Computed values

The (11-20) surface of TaMoN in R3m (7.4 Å film) was studied in BEEF-vdW, where its D(E) averaged from about 0.2 eV below to about 0.2 eV above EF equals 0.634 states/eV per atom.
A (001) slab of Au-In compound Au₅In₂ in C2/c, No. 15 (3.8 Å thick) was studied in HISS, where its D(E) averaged from about 0.2 eV below to about 0.2 eV above EF equals 0.205 states/eV per atom.
Within HSE06 hybrid DFT, a (100) surface slab of Sr-La-Pt compound SrLa₄Pt₄ (thickness t ≈ 10 Å (ordered-cell indices)) is found to have a D(E) averaged from about 0.2 eV below to about 0.2 eV above EF of 0.511 states/eV per atom.
VPd5Cu4 in P4/mmm was studied in r2SCAN meta-GGA, where its D(E) averaged from about 0.2 eV below to about 0.2 eV above EF equals 0.498 states/eV per atom, its degree of spin polarisation around EF equals 27.21 % and its maximum local spin moment equals 1.680 μB.
A (001) slab of zirconium nitride (Zr₂N) in I4₁/amd, No. 141 (7.1 Å thick) was studied in r²SCAN+SOC, where its D(E) averaged from about 0.2 eV below to about 0.2 eV above EF equals 0.464 states/eV per atom.
A (001) slab of tantalum niobium oxide (TaNb₂O₆) in P4₂/mnm, No. 136 (4.4 Å thick) was studied in r²SCAN+D3(BJ), where its D(E) averaged from about 0.2 eV below to about 0.2 eV above EF equals 0.576 states/eV per atom.
A (100) slab of zirconium tantalum silicide (ZrTaSi) in P4/nmm, No. 129 (3.8 Å thick) was studied in r2SCAN meta-GGA, where its D(E) averaged from about 0.2 eV below to about 0.2 eV above EF equals 0.980 states/eV per atom.
A (100) slab of hafnium titanium carbide (Hf₄TiC₅) in I4/m, No. 87 (14.4 Å thick) was studied in DFT (PBEsol) (remark: doubtful), where its D(E) averaged from about 0.2 eV below to about 0.2 eV above EF equals 0.152 states/eV per atom.
Within DFT (PBEsol), Ba8La in I4/mmm is found to have a D(E) averaged from about 0.2 eV below to about 0.2 eV above EF of 1.655 states/eV per atom, a Hill shear modulus of 6.03 GPa, an aggregate Young's modulus Y (VRH) of 14.93 GPa, a single-crystal elastic constant C11 of 22.71 GPa, a single-crystal elastic constant C12 of -1.67 GPa and a single-crystal elastic constant C13 of 7.47 GPa.
Within DFT (PBEsol), the (001) surface of MoCo2 in Cmcm (8.2 Å film) is found to have a D(E) averaged from about 0.2 eV below to about 0.2 eV above EF of 1.292 states/eV per atom, a degree of spin polarisation around EF of -19.20 % and a maximum local spin moment of 0.959 μB.
the Ca-Ir-Ni compound Ca₂Ir₂Ni in Immm, No. 71 was studied in DFT-LDA, where its D(E) averaged from about 0.2 eV below to about 0.2 eV above EF equals 0.565 states/eV per atom, its Hill shear modulus equals 49.37 GPa, its aggregate Young's modulus Y (VRH) equals 130.4 GPa, its VRH Poisson's ratio equals 0.320, its polycrystalline longitudinal sound velocity equals 4.473 km s⁻¹ and its polycrystalline transverse sound velocity equals 2.300 km s⁻¹.
barium manganese nitride (BaMnN₃) in Cmcm, No. 63 was studied in BEEF-vdW, where its D(E) averaged from about 0.2 eV below to about 0.2 eV above EF equals 0.466 states/eV per atom.
Within MS0, the (100) surface of Co2Cu5 in Immm (4.9 Å film) (remark: doubtful) is found to have a D(E) averaged from about 0.2 eV below to about 0.2 eV above EF of 0.364 states/eV per atom and a degree of spin polarisation around EF of 1.69 %.
Within r2SCAN meta-GGA, a (110) slab of Ba-Mg-La compound Ba₃Mg₄La in P4/mmm, No. 123 (8.8 Å thick) is found to have a D(E) averaged from about 0.2 eV below to about 0.2 eV above EF of 1.230 states/eV per atom.
Within DFT (PBEsol), the (110) surface of Y4PtIn3 in P4/mmm (10.0 Å film) (remark: doubtful) is found to have a D(E) averaged from about 0.2 eV below to about 0.2 eV above EF of 0.748 states/eV per atom.
The (110) surface of TaW5Mo4 in P4/mmm (4.5 Å film) was studied in rev-vdW-DF2 (remark: doubtful), where its D(E) averaged from about 0.2 eV below to about 0.2 eV above EF equals 1.050 states/eV per atom.
the AlB2-type zirconium diboride(10-11) surface in P6/mmm, No. 191 (8.6 Å thick) was studied in optB88-vdW, where its D(E) averaged from about 0.2 eV below to about 0.2 eV above EF equals 0.246 states/eV per atom.
A (100) slab of La-Rh-Au compound La₂Rh₂Au in P4/mbm, No. 127 (3.7 Å thick) was studied in HSE06 hybrid DFT, where its D(E) averaged from about 0.2 eV below to about 0.2 eV above EF equals 0.527 states/eV per atom.
Within PBEsol+SOC, the (110) surface of TaVRuAl in F-43m (4.4 Å film) is found to have a D(E) averaged from about 0.2 eV below to about 0.2 eV above EF of 1.141 states/eV per atom, a maximum local spin moment of 1.856 μB and a magnitude of the largest atomic orbital magnetic moment of 0.058 μB.
Within rev-vdW-DF2, a (100) slab of Ca-Ni-Zn compound Ca₂Ni₂Zn in Immm, No. 71 (6.1 Å thick) (remark: doubtful) is found to have a D(E) averaged from about 0.2 eV below to about 0.2 eV above EF of 0.565 states/eV per atom.
the Cr-Mn compound Cr₃Mn₄ in I4/mmm, No. 139 was studied in DFT (PBEsol), where its D(E) averaged from about 0.2 eV below to about 0.2 eV above EF equals 1.318 states/eV per atom, its Hill shear modulus equals 131.4 GPa, its aggregate Young's modulus Y (VRH) equals 343.0 GPa, its single-crystal elastic constant C11 equals 500.7 GPa, its single-crystal elastic constant C12 equals 191.0 GPa and its single-crystal elastic constant C13 equals 197.8 GPa.
the CN₅Nb₄Ta₂(100) surface in C2/m, No. 12 (11.3 Å thick) was studied in r2SCAN meta-GGA, where its D(E) averaged from about 0.2 eV below to about 0.2 eV above EF equals 0.287 states/eV per atom.
A (11-20) slab of Co-Cu-Al compound CoCuAl₃ in R3m, No. 160 (5.5 Å thick) was studied in HSE06 hybrid DFT, where its D(E) averaged from about 0.2 eV below to about 0.2 eV above EF equals 0.266 states/eV per atom, its degree of spin polarisation around EF equals 5.20 % and its maximum local spin moment equals 1.947 μB.
Within HSE06 hybrid DFT, In4GaTe4Se in Imm2 is found to have a D(E) averaged from about 0.2 eV below to about 0.2 eV above EF of 0.416 states/eV per atom.